Calculated properties

ωB97M-V//ωB97X-D3(BJ) gives the WF3Cl + F⁺ + 2e⁻ channel in the electron ionization of gas-phase WF4Cl (remark: not checked against measurements; a ground state's spin is unsure) a reaction threshold energy from thermochemistry at 0 K of 22.21 eV.

CCSD(T)//ωB97X-D3(BJ) gives the gas-phase dissociative electron attachment e⁻ + GeHMe3 → GeMe3 + H⁻ (remark: not checked against measurements) a reaction threshold energy from thermochemistry at 0 K of 2.95 eV.

CCSD(T)//ωB97X-D3(BJ) gives the Co(CO)2 + I⁺ + 2e⁻ channel in the electron ionization of gas-phase CoI(CO)2 (remark: not checked against measurements; includes a large, rough spin-orbit shift) a reaction threshold energy from thermochemistry at 0 K of 12.75 eV.

ωB97M-V//ωB97X-D3(BJ) predicts that the gas-phase ion-pair formation e⁻ + Ge(GeH3)Cl3 → GeCl3⁻ + GeH3⁺ + e⁻ (remark: not checked against measurements) has a reaction threshold energy from thermochemistry at 0 K of 6.84 eV.

ωB97M-V//ωB97X-D3(BJ) gives the gas-phase dissociative ionization e⁻ + SiI(NMe2) → SiI⁺ + NMe2 + 2 e⁻ (remark: not checked against measurements) a reaction threshold energy from thermochemistry at 0 K of 11.05 eV.

B2GP-PLYP-D3(BJ)//ωB97X-D3(BJ) gives the gas-phase dissociative ionization e⁻ + Mo(cod)(CO)4 → Mo(CO)4 + cod⁺ + 2 e⁻ (cod: 1,5-cyclooctadiene) (remark: not checked against measurements) a reaction threshold energy from thermochemistry at 0 K of 11.10 eV.

B2GP-PLYP-D3(BJ)//ωB97X-D3(BJ) gives the gas-phase ion-pair formation e⁻ + Ru(Me-amd)2(CO)2 → Ru(Me-amd)(CO)2⁺ + Me-amd⁻ + e⁻ (Me-amd: N,N'-dimethylacetamidinato) (remark: not checked against measurements; a ground state's spin is unsure) a reaction threshold energy from thermochemistry at 0 K of 8.65 eV.

PBE0-D3(BJ)//ωB97X-D3(BJ) gives the gas-phase dissociative ionization e⁻ + InMe2(OSiH3) → InMe(OSiH3)⁺ + CH3 + 2 e⁻ (remark: not checked against measurements) a reaction threshold energy from thermochemistry at 0 K of 9.29 eV.

B2GP-PLYP-D3(BJ)//ωB97X-D3(BJ) gives the gas-phase dissociative electron attachment e⁻ + WOF4(OMe2) → WF4(OMe2) + O⁻ (remark: not checked against measurements) a reaction threshold energy from thermochemistry at 0 K of 6.28 eV.

CCSD(T)//ωB97X-D3(BJ) predicts that electron-impact ion-pair formation from gas-phase RuH2(CO) producing RuH2⁻ and CO⁺ (remark: not checked against measurements) has a reaction threshold energy from thermochemistry at 0 K of 15.45 eV.

ωB97M-V//ωB97X-D3(BJ) predicts that the gas-phase dissociative ionization e⁻ + SnMe(OMe)2 → SnMe(OMe) + OCH3⁺ (rearranged) + 2 e⁻ (remark: not checked against measurements) has a reaction threshold energy from thermochemistry at 0 K of 8.94 eV.

CCSD(T)//ωB97X-D3(BJ) gives the gas-phase dissociative ionization e⁻ + HBr → Br + H⁺ + 2 e⁻ (remark: not checked against measurements) a reaction threshold energy from thermochemistry at 0 K of 17.27 eV.